DFT results

Mn3Fe3Ni in R3m, Cu substituting for Fe (next to 6 Fe, 5 Mn and 3 Ni), 1 in 12 by DFT-PBEsol (remark: doubtful) -> substitution energy E_sub 0.52 eV
Ba6RhSb2 in #157, C_{i}⁰ defect, 27-site supercell, all Δμ = 0 relative to the elemental phases by SOGGA (remark: doubtful: it includes the strain energy of another functional's geometry) -> E_f 0.69 eV
Sc2GaAl5N8 in #8, V_{Al}⁰ defect (site 2 of 4), simulation box of 64 atoms by mBEEF -> net μ_spin per cell 3.001 Bohr magnetons, maximum local spin moment 0.544 Bohr magnetons
IrPtCuAl in #216, Fe_{Pt} defect, substitution level 1/8 by PBEsol+DMFT -> highest long-lived on-site d-electron moment in the paramagnetic (PM) phase 2.633 Bohr magnetons, largest instantaneous d-electron local moment 2.815 Bohr magnetons